Simulation summary

r2SCAN meta-GGA gives cubic Zr₂Pt intermetallic [No. 227] a magnetic moment of 0.00 μB/atom. r2SCAN meta-GGA predicts that monoclinic K₃Sb₂I₇Br₂ [No. 5] has a formation energy of -0.96 eV/atom. r2SCAN+U gives BaCo2O4 [P21/m] (temperature: 300) a free path beyond which half of the heat is carried at 300 K by the Boltzmann equation in r2SCAN+U of 29.8 nm. r2SCAN meta-GGA gives tetragonal lutetium iridium beryllium boride (LuIr₂BeB) [No. 107] a formation energy of -0.80 eV/atom.